Simulation summary

Formula & Symmetry & Case & Functional & Remark & Result \\
\hline
InGaZnO4 (amorphous, OH coverage 6.9 nm⁻²) & - & reaction O-H* + In(NMe2)3 → O-In(NMe2)2* + HNMe2 (first ligand exchange), 1.16 nm² supercell & HSE06-D3(BJ)//r2SCAN+rVV10 & one patch of a glass that a learned potential made & lowest unoccupied orbital energy of the slab on the vacuum scale after the step, once any gaseous product has left -3.29 eV \\
amorphous In-Ga-Zn oxide (In:Ga:Zn = 1:3:6) & - & O atom (bonded to 2 In and 2 Zn; 3.50 Å from the defect) at interstitial H (charge -1; as a hydroxyl; nearest metals Zn at 2.5 Å, Zn at 2.6 Å, In at 2.7 Å, In at 2.8 Å and In at 3.1 Å) & r²SCAN & not checked against measurements; a learned potential made the glass; metals trap two of the electrons, and in HSE06 such forms are almost never as stable as charge +1; without the cell's charged background, about 0.2 eV higher per unit of positive charge; with the core hole its sign may differ & initial-state ΔBE(O 1s) vs. the O mean in the defect-free film 0.38 eV; O 1s binding energy shift in the initial-state approximation, relative to the same atom without the defect -0.05 eV \\
splitting of surface-bound N2H4 into surface-bound NH2NH and H on the rhodium (211) surface already carrying 1.7 ethylcyclopentadienyl ligands per square nanometer & - & surface cell area 1.78 nm² & optB88-vdW//rev-vdW-DF2 & the same calculation in rev-vdW-DF2 missed its lab check on clean surfaces' barriers; the clean surface's cell may differ in width & transition-state destabilization relative to the clean surface, both energies referenced to the gas (positive = less stable) 0.25 eV \\
BN & F-43m & C on N's site, net spin 1 μB at charge 0 and 0 μB at charge -1 & r²SCAN & such values missed their lab check & ħΩ (charge 0, 0/-1 configuration coordinate) 95 meV; Franck–Condon energy EFC in final charge state -1, from the ground-state geometry of initial charge state 0 0.65 eV; Huang–Rhys factor S for relaxation in charge state -1 from the geometry of charge state 0 4.6; ħΩ (charge -1, 0/-1 configuration coordinate) 138 meV; FWHM at 0 K of the luminescence from electron capture by a centre of charge 0 0.77 eV \\
the reaction 3 Rh(acac)3(g) + 4 SiH3CH3(g) → Rh3Si4(s) + 9 CH3CCH(g) + 4 CH2CO(g) + 14 CO(g) + 43/2 H2(g) & - & acac: acetylacetonate & ωB97M(2) with measured sublimation enthalpies and rev-vdW-DF2's formation energy of the solid & the same calculation in ωB97M-V missed its lab check & ΔH_rxn(298 K) 30.81 eV \\
the aqueous cleavage of the Si-O bond of SiH2(GeH3)-OH (a cluster model of SiGe) by F⁻ & - & 3 further explicit waters, etchant at 1 mol/L, associative path & ωB97M-V/SMD//B3LYP-D4 & this method missed its lab check & electronic energy ΔE of the prereaction complex referenced to the free reactants -43.7 kJ/mol; electronic energy of INT (adduct) relative to infinitely separated reactants -41.5 kJ/mol \\
gas-phase dissociation Ge(NH2)(dmamp)⁻ (rearranged) → Ge(dmamp) + NH2⁻ & - & dmamp: 1-dimethylamino-2-methyl-2-propoxo & ωB97M-V//ωB97X-D3(BJ) & not checked against measurements; the ion is at best metastable; a dipole-bound anion wouldn't show in this basis & dissociation energy (T = 0 K) 2.50 eV \\
first intermediate in the aqueous cleavage of the Si-P bond of SiF3-PH2 (a cluster model of phosphorus-doped silicon) by HF2⁻ & - & 3 further explicit waters, etchant at 1 mol/L, associative path; at this point: adduct & ωB97M-V/SMD//B3LYP-D4 & - & Wiberg bond order (WBO) of the silicon–phosphorus bond to the leaving group 0.90; central Si atomic charge (IAO) 1.78 e; IAO partial charge of the leaving phosphorus atom -0.22 e \\
zinc blende ZnS & F-43m & point defect Ag_{Zn}, spin-polarized, total moment 1 μB at charge state 0 and 0 μB at charge state -1 & r²SCAN & - & mass-weighted displacement ΔQ between charge states 0 and -1 1.61 amu^½ Å; largest single-atom relaxation between charge states 0 and -1 0.07 Å \\
amorphous In-Ga-Zn oxide (In:Ga:Zn = 3:2:1) & - & Ga atom (neighbours O at 1.79, 1.80, 1.83 and 1.95 Å; nearest metal In at 3.02 Å; 2.36 Å from the defect) at interstitial H (charge +1; as a hydroxyl; nearest metals Ga at 2.4 Å, In at 2.5 Å, In at 2.8 Å, In at 2.9 Å and In at 3.0 Å) & r2SCAN ΔSCF & not checked against measurements; a learned potential made the glass; without the cell's charged background, about 0.2 eV higher per unit of positive charge & EB(Ga 2p) − ⟨EB(Ga 2p, defect-free film)⟩ 0.26 eV \\
bond-breaking step RuOF4* → RuF4* + O* on aluminum-precovered ruthenium (0001), 13.8 Al nm⁻² & - & surface cell area 1.02 nm² & optB88-vdW//rev-vdW-DF2 & the same calculation in rev-vdW-DF2 missed its lab check on clean surfaces' barriers; an adsorbed state may be short-lived; it may split as it lands; no saddle, as the path falls straight to the products; further bonds break past the saddle; the top lies below the separated reactants or products & activation energy along the proposed path, from the adsorbed reactant -0.08 eV \\
Al2O3 on InGaZnO4 (both amorphous) & - & O vacancy with added S (charge 0; 1.6 Å into the amorphous InGaZnO4 from the interface; nearest its centre are S at 0.0 Å, Ga at 2.3 Å and In at 2.5 Å) in a stack & PBEsol on HSE06 geometries & atoms' shifts narrowly missed their lab check; one small model of the interface & initial-state shift in the 2p binding energy of one gallium atom caused by the defect centered 2.3 Å away 0.67 eV; initial-state shift in the 3d binding energy of one indium atom caused by the defect centered 2.5 Å away 0.17 eV; initial-state shift in the 3d binding energy of one indium atom caused by the defect centered 2.6 Å away 0.22 eV; initial-state shift in the 3d binding energy of one indium atom caused by the defect centered 2.8 Å away 0.14 eV; initial-state shift in the 1s binding energy of one oxygen atom caused by the defect centered 2.9 Å away -0.15 eV; initial-state O 1s core-level shift (CLS) in binding energy due to the defect for a single atom at 3.0 Å from its centre (lower in value of 2 inequivalent sites there) -0.13 eV \\
MgZnO2 (Pmc21) with Al on 12.5% of the Zn sites (2.6×10²¹ cm⁻³) & - & ordered alloy, periodic array of neutral dopants, at the undoped r2SCAN lattice, no spin-orbit coupling & TASK on r2SCAN geometries & not checked against measurements & Ev(doped) − Ev(undoped) for the lowest sublevel of the split edge -0.513 eV; lowest-sublevel spectral weight of the split valence band edge Ev 9 %; doping-induced shift of the second-lowest sublevel of the split valence band edge -0.055 eV; VBM spectral weight (second split component from the bottom) 73 % \\
monoclinic Y:HfO2 (space group P21/c) with 12.5% Y on the cation sublattice, 3.12% compensating vacancies on the O sublattice and sequential dopant filling of adjacent cation layers perpendicular to the polar phase's c axis & - & Hf28Y4O62 periodic cell, no epitaxial constraint, relaxed lattice & HSE06 on r2SCAN+rVV10 geometries & not checked against measurements; a more distorted form of the stress-free polar phase is lower & highest occupied level relative to that of the polar Pca2_1 phase, aligned at the anions -0.05 eV; conduction band minimum relative to that of the polar Pca21 phase (aligned at the anions) 0.37 eV \\
hexagonal 2H-MoSe2 (P63/mmc) with Se sites 1% occupied by P (3.2×10²⁰ dopants/cm³) & - & layered crystal in bulk form, neutral dopant superlattice, r2SCAN+rVV10 cell parameters of the undoped host, SOC excluded & TASK on r2SCAN+rVV10 geometries & not checked against measurements; the mass is rough, as the band is strongly mixed & carrier group velocity at the Fermi surface divided by that of the pristine host band, corrected for the array's zone folding 0.89 \\
β-Si3N4(0001) with 6.0 NH2 and 6.0 NH per nm² & - & etch step (*N)2SiF2 + CHF3(g) → (*N)SiF3 + *N(CHF2) (CHF3 breaking the Si-N back bond; once the site has reacted with 1 HF; the site also has a dative bond to *NH2), 1.50 nm² cell & rev-vdW-DF2//r2SCAN+rVV10 & not checked against measurements; other bonds change too & net energy change from non-interacting reactants to product at the preferred site among those tested -0.04 eV \\
pristine C54 TiSi2(001) & - & Ti atom (in C6H18N3Ti; bonded to 3 N and H, and to 2 Si of the surface) of reacted TiCp(NMe2)3 (split into C6H18N3Ti (on Si and Ti) and C5H5 (on Ti)), surface coverage 0.64 nm⁻² & RPBE ΔSCF on r2SCAN+rVV10 geometries & not checked against measurements; the thin slab distorts; the surface is metastable, as it has a lower form; other products may be lower; less sure for a transition metal in a compound & core-level Ti 2p3/2 binding-energy shift (relative to Ti bonded to 3 N and 5 C in gaseous TiCp(NMe2)3, after adding the adsorbate-free surface's work function) -2.42 eV \\
AlH(CH3)2* → Al(CH3)2* + H* step on NiAl(110) with Al/Ni termination and a dmap precoverage of 2.4 nm⁻² & - & 1.64 nm² cell, dmap: 1-dimethylamino-2-propoxide & harmonic transition-state theory on rev-vdW-DF2 & this method missed its lab check on clean surfaces' barriers; the layer rearranges into a higher form than its reference, and a lower one may exist; the layer rearranges into a lower form than its reference; the layer has a lower arrangement that the search missed; only an estimate, as no saddle converged & log₁₀(k_−1/s⁻¹), reverse step, per site with θ = 1 for each reacting adsorbate, T = 300 °C 12.1 \\
zircon (ZrSiO4) & - & N_{O}-F_{O} associate, charge +1, spin 1/2, about Cs symmetry, nucleus: Zr with 6 O at 2.07 to 2.25 Å, 1 N at 2.22 Å and 1 F at 2.61 Å, 2.22 Å from the atom with the most spin & PBEsol on HSE06 geometries & the isotropic part is numerically unsure by about 3 MHz; the isotropic part lacks core polarization & ⁹¹Zr isotropic hyperfine coupling constant 11.8 MHz \\
zb-ZnO with 8.33% Se on the anion sublattice & - & Zn48O44Se4 periodic cell, no epitaxial constraint, relaxed lattice & HSE06 on r2SCAN+rVV10 geometries & not checked against measurements & VBM relative to wurtzite, aligned at the anions 0.40 eV; conduction-band offset relative to the wurtzite phase, aligned at the anions -0.14 eV \\
CrF3(01-12) surface at its five-coordinated site & - & reaction Cr* + F* + Sn(acac)2(g) → Cr(acac)* + SnF(acac)(g) at a top Cr atom (originally bonded to 5 F), 1.27 nm² surface cell & rev-vdW-DF2//r2SCAN+rVV10 & not checked against measurements; its electronic state is in doubt & reaction energy of the ligand's uptake -1.62 eV \\
RhAl (rhodium aluminide) & Pm-3m & vacancy-assisted tantalum migration, Rh sublattice, paired with V_Rh, rich limits at the elemental references or the onset of spontaneous vacancy formation, other compounds not considered & optB86b-vdW on r2SCAN geometries & the same calculation in r2SCAN missed its lab check; an upper bound; diffusion in real samples may be far faster & Q with thermal equilibrium vacancies (Rh-rich limit) 5.00 eV; Q with thermal equilibrium vacancies (Al-rich limit) 3.27 eV \\
dissociation of adsorbed Ir(CH2CHCH2)3 into adsorbed Ir(CH2CHCH2)2(CH2CCH2) and H on H-precovered Ir(211) (5.5 H atoms per nm²) & - & surface cell area 1.82 nm² & rev-vdW-DF2 & this method missed its lab check on clean surfaces' barriers; any barrier to entering the layer is left out & TS energy vs. gas-phase reactant -2.94 eV \\
the gas-phase reaction Re(CF3)(CO)5 → Re(CF3)(CO)4 + CO & - & - & a collision-limit estimate on r2SCAN-D4//PBE0-D3(BJ) & not checked against measurements & log10 of an upper bound on the high-pressure rate constant in s⁻¹ at 200 °C -1.3; log10 of an upper bound on the high-pressure rate constant in s⁻¹ at 300 °C 2.1; log10 of an upper bound on the high-pressure rate constant in s⁻¹ at 400 °C 4.5 \\